Calculated properties

At the SevenNet-0 (machine-learned potential) level, Ta3Mo3N4 (P4mm, no. 99) shows a volume of 11.8 Å³/atom.
At the rev-vdW-DF2 level, GeBi2Sb2Te7 (P-3m1, no. 164) shows a volume of 32.4 Å³/atom.
At the DFT-r2SCAN level, CaYSbS (P4/mmm, no. 123) shows a volume of 27.2 Å³/atom.
According to DFT (LDA), SnSi3O8 (C2, no. 5) (6 GPa) has a volume of 10.9 Å³/atom.